When Nb3Mo2C (Cmcm) is calculated with r2SCAN, the formation enthalpy is -0.1 eV per atom. We ran r²SCAN+rVV10 on Cs12Pb12B12Se37 (P1) and found that its net magnetization is 0.0 μB per atom. When the (102) facet of ZrNb3Fe8 (P-4m2) is calculated with r2SCAN, the specific surface energy is 2.6 J m-2. We ran r2SCAN on Mg2Ta7V2Be32C26 (P4/mmm) and found that its atomic volume is 8 Å³/atom. When Co4Pd6Pt4Be (I4/mmm) is calculated with PBEsol (remark: the magnetic order is undecided), the site magnetic moment (max.) is 1.89 μ_B, the saturation magnetization is 0.54 T, the magnitude of the spin polarization at the Fermi level is 37 % and the energy advantage of parallel spin alignment over the best alternative arrangement is 1 meV per magnetic atom. We ran r2SCAN on Er2LuC2 (P63/mmc) (remark: 4f moments left out) and found that its net magnetization is 0.0 μB per atom. We ran r²SCAN+U on CdMnO3 (R-3c) and found that its B0 is 205 GPa. When Ba2Sr2MnFeTaWO12 (Cc) is calculated with r2SCAN, the site magnetic moment (max.) is 3.99 μ_B, the saturation magnetization is 0.00 T and the energy advantage of parallel spin alignment over the best alternative arrangement is -95 meV per magnetic atom. When Co5SiP2 (Pbam) is calculated with r²SCAN+rVV10, the net magnetization is 0.4 μB per atom. We ran r²SCAN+U on Cu3Os4O12 (C2/m) and found that its atomic volume is 13 Å³/atom. We ran r²SCAN+rVV10 on Sb2B4O5F8 (P1) and found that its B0 is 24 GPa. When MnNiAl (I4mm) is calculated with r2SCAN, the site magnetic moment (max.) is 3.64 μ_B, the saturation magnetization is 0.00 T, the magnitude of the spin polarization at the Fermi level is 0.00 % and the energy advantage of parallel spin alignment over the best alternative arrangement is -8 meV per magnetic atom.